Computed values

At the ωB97M-V//r²SCAN+rVV10 level, the reaction C8H11O3Si* + H2O → C8H12O3Si + OH* at a full inhibitor layer of trimethoxy(phenyl)silane (bound by SiPh(OMe)3 + H* → SiC8H11O2* + CH4O; 2.5 per nm²) on amorphous HfO2 with 6.7 OH per nm² (1.19 nm² cell) (remark: r2SCAN+rVV10 missed its lab check on layers' densities and losses; a higher saddle may lie on the way; an unconfirmed saddle; one patch of a glass that a learned potential made) shows a ΔE‡ (from the adsorbed state) of 1.24 eV and a transition-state energy referenced to the reactants at infinite separation of 0.42 eV. At the optB88-vdW//r²SCAN+rVV10 level, the reaction [C2H3O2]* + Ru(cymene)(chd) → [C2H3O2]Ru(cymene)* + chd (Ru(cymene)(chd) = (1,3-cyclohexadiene)(p-cymene)ruthenium) at a full inhibitor layer of acetic acid (bound by AcOH → C2H3O2* + ½ H2; 5.6 per nm²) on clean (100) surface of TiN (1.78 nm² supercell) (remark: not checked against measurements; from a constrained structure, not a true saddle; its electronic state is in doubt) shows a transition-state energy referenced to the reactants at infinite separation of 4.19 eV and a ΔE‡ (from the adsorbed state) of 5.02 eV. At the r²SCAN+rVV10 level, the reaction Mo(C6H6)2 → C12H11Mo* + H* (by C-H scission) at a full inhibitor layer of aniline (bound by aniline → C6H6N* + ½ H2; 2.7 per nm²), less one molecule per cell, on bare (110) face of tungsten (1.48 nm² supercell) (remark: a spectator ligand has slipped on or left its metal; an unconfirmed saddle; other bonds change too) shows a reacting C-H distance at the transition state of 1.49 Å, a reacting H-W distance at the transition state of 1.96 Å and a reacting C-W distance at the transition state of 2.47 Å. According to r²SCAN+rVV10, the reaction MoOCl4 → MoOCl4* (with its Mo=O added across a bond of the surface's Si, which opens) on amorphous SiO2 with a surface F density of 4.1 nm⁻² (1.45 nm² supercell) (remark: this method missed its lab check on barriers; a higher saddle may lie on the way; one patch of a glass that a learned potential made; the slab has a lower form) has a ΔE‡ (from the adsorbed state) of 1.31 eV and a transition-state energy referenced to the reactants at infinite separation of 0.62 eV.